{"compound": "PtNi₂Cu₃Al₆", "space_group": "P4mm, #99", "system": "neutral Ni on the Cu site (next to 8 Al, 5 Cu and 1 Ni), 48-atom supercell, elemental reference states", "method": "DFT-PBEsol", "defect formation enthalpy ΔHf [eV]": -1.08}